Calculations on interstitial H in amorphous In-Ga-Zn oxide (In:Ga:Zn = 2:1:1) with HSE06 + transition-state theory with r²SCAN prefactors (remark: a learned potential made the glass; the activation energy is too high, to judge by measurements) yield a standard deviation over samples of the activation energy of the defect's diffusivity (charge +1, 100 to 400 °C) of 0.19 eV.